First-principles data

tetragonal Nb$_3$Ta$_2$Hf (P4/mmm); r2SCAN meta-GGA; mean Bader basin volume (Hf) 17.8 Å³; mean Bader basin volume (Ta) 19.0 Å³; mean Bader basin volume (Nb) 18.8 Å³
orthorhombic Pt$_3$IrV$_{12}$ (Pmmm); r2SCAN meta-GGA; mean Bader basin volume (V) 10.7 Å³; mean Bader basin volume (Ir) 22.7 Å³; mean Bader basin volume (Pt) 22.5 Å³